DFT results

## cesium silver chromium chloride Cs2AgCrCl6 (P-3m1, #164), +2% uniaxial strain along [11-20]
LDA results
magnetization M: 0.30 μB per atom

## Fe-Co-Ni compound Fe7Co5Ni2 (P2/m, #10)
PBEsol results
magnetization M: 2.05 μB per atom

## B20 MnSi (P213), -0.8% uniaxial strain along [111]
r2SCAN results
remark: doubtful: the run may have ended in a false, metastable or unconverged electronic or spin state
magnetization M: 0.92 μB per atom
expt.: unstrained MnSi (P213): saturation moment per atom 0.2 μB (magnetization measurement)

## K2NiF4-type RuBa2O4
PBE results
magnetization M: 0.21 μB per atom

## Mn-Fe-Pt-Ni compound MnFePtNi5 (P4/mmm, #123), -1.5% biaxial strain in the (100) plane, other dimensions held
PBEsol results
magnetization M: 1.20 μB per atom

## TiTaO4 (P-4m2)
PBEsol results
magnetization M: 0.15 μB per atom

## silver thallium chromium oxide AgTlCrO3 (Pnma, #62)
r2SCAN results
magnetization M: 0.42 μB per atom

## VSSe (P3m1), -1% biaxial strain in the (0001) plane
PBE+D3(BJ) results
magnetization M: 0.26 μB per atom

## magnesium cadmium chromium selenide MgCdCr4Se8 (F-43m, #216), spins alternating (001) planes
PBE results
magnetization M: 0.00 μB per atom

## Co2NBr (P3m1, #156)
AM05 results
magnetization M: 0.28 μB per atom

## Ti2S3Te (P3m1, #156), on the lattice of Mo2S3Te
rev-vdW-DF2 results
magnetization M: 0.07 μB per atom

## Fe-Co-Pt compound FeCo6Pt (P4/mmm, #123), -1.5% biaxial strain in the (110) plane
revPBE results
magnetization M: 1.58 μB per atom

## MnPTe3, 2D form
optB86b-vdW results
magnetization M: 0.33 μB per atom

## α-Co2Si, spins alternating (010) planes
PBE results
magnetization M: 0.00 μB per atom

## Lu-Mn compound LuMn5 (P6/mmm, #191), on the lattice of LuNi5
PBE results
remark: doubtful
magnetization M: 0.57 μB per atom

## sodium lithium manganese oxide NaLiMn2O4 (P2/m, #10), on the lattice of NaLiCo2O4
PBE results
magnetization M: 0.75 μB per atom